We ran PBEsol+DMFT on V_In^{×} (site 2 of 2) in rhombohedral MnIn2HfO6 (space group R3) (supercell of 40 atoms) and found that its maximum dynamically screened moment of a d shell in the paramagnetic state is 4.845 μB and its max. instantaneous d moment is 4.860 μB.
When cubic MnRuCoGa (space group F-43m) is calculated with HSE, the magnetization M is 1.25 μB/atom.